Computed values

AuPd₃Fe₂ (Cmmm, no. 65)
functional: PBEsol
mean atomic volume: 14.1 Å³/atom

RhCaSi (P4/nmm, no. 129)
functional: optB88-vdW
average DOS within approximately ±0.4 eV of the Fermi level: 0.538 states/eV per atom

Pt₆FeCr (P4/mmm, no. 123), 1 + 1 superlattice
functional: PBEsol
calculated energy gap: 0.00 eV

FeKO₃ (Pm3̄m, no. 221)
functional: PBEsol
average DOS within approximately ±0.4 eV of the Fermi level: 0.463 states/eV per atom
spin polarization ratio near the Fermi energy: -25.73 %
maximum local spin moment: 2.470 μB

SnCo₂Mn₄Si (P4̄m2, no. 115), 1 + 1 superlattice
functional: MACE-MPA-0 (machine-learned potential)
bulk modulus K: 128 GPa

Sn₂CaSe₃ (P3̄m1, no. 164)
functional: LDA
mean atomic volume: 25.7 Å³/atom

Nb2Ir2SiGe (P-6m2)
functional: PET-OMat-S (machine-learned potential)
formation energy: -0.61 eV/atom

ordered Hf₀.₅Ti₀.₅V₃ (P2₁/m, no. 11), 2 + 2 superlattice
functional: r²SCAN+D3(BJ)
average DOS within approximately ±0.4 eV of the Fermi level: 1.461 states/eV per atom

ordered Hg₀.₅Cd₀.₅Se (I4̄2d, no. 122)
functional: PBEsol
mean atomic volume: 28.6 Å³/atom

GdLuO3 (P3m1), 1 + 1 superlattice
functional: MACE-MPA-0 (machine-learned potential)
formation energy: -3.66 eV/atom

Ag₂Pd₂Rh₂ZrHf (Pmmm, no. 47), 2 + 2 superlattice
functional: PBEsol
formation energy: -0.61 eV/atom

LaCl2I (P21/m)
functional: LDA
calculated energy gap: 3.00 eV

Zr2Ge (I4/mcm)
functional: LDA
average DOS within approximately ±0.4 eV of the Fermi level: 0.608 states/eV per atom

ZnIr₂YLa (Pmmn, no. 59), 2 + 2 superlattice
functional: SevenNet-0 (machine-learned potential)
mean atomic volume: 21.5 Å³/atom

Rh₃RuHf₄ (Amm2, no. 38)
functional: PBEsol
average DOS within approximately ±0.4 eV of the Fermi level: 0.452 states/eV per atom

Co₂RhIrMo₄ (P4/mmm, no. 123), 1 + 1 superlattice
functional: HSE06
mean atomic volume: 13.5 Å³/atom

SnZnAsP (P4̄, no. 81), 2 + 2 superlattice
functional: HSE06
me*: 0.07 m_e

TiZrBa₂O₆ (P4/mmm, no. 123), 1 + 1 superlattice
functional: rigid-ion Morse (force field)
mean atomic volume: 13.9 Å³/atom

wolframite-type InVO4 (P2/c)
functional: r2SCAN
a: 4.745 Å
lattice parameter b: 5.635 Å
lattice constant c: 4.953 Å
density: 5.766 g/cm3
mean nearest-neighbour (NN) spacing: 1.839 Å
cell angle beta (conventional cell): 92.21 deg
measured: InVO4 (phase not stated): density 4.61 g/cm³ (crystalline phase)

Ti₂PbBaO₆ (P4mm, no. 99), 2 + 2 superlattice
functional: HSE06
density: 6.992 g/cm3
mean nearest-neighbour (NN) spacing: 2.039 Å
a: 3.918 Å
lattice constant c: 16.59 Å
average nearest-neighbor distance around Pb (CN = 8): 2.695 Å
average nearest-neighbor distance around Ba (CN = 8): 2.763 Å

BiGd₄SbO₄ (Pmmn, no. 59), 2 + 2 superlattice
functional: PBEsol
average nearest-neighbor distance around Sb (CN = 20): 3.717 Å

HfInN2 (P4/mmm), 1 + 1 superlattice
functional: PET-OMat-S (machine-learned potential)
bulk modulus K: 186 GPa

LaCuAuGaGe (Imm2), 1 + 1 superlattice
functional: PET-MAD-S 1.6 (machine-learned potential)
bulk modulus K: 90 GPa

In₄AuAg (P6̄m2, no. 187), 3 + 3 superlattice
functional: r2SCAN
density: 9.260 g/cm3
mean nearest-neighbour (NN) spacing: 2.870 Å
a: 3.460 Å
lattice constant c: 39.65 Å
average nearest-neighbor distance around Ag (CN = 6): 2.903 Å
average nearest-neighbor distance around Au (CN = 6): 2.837 Å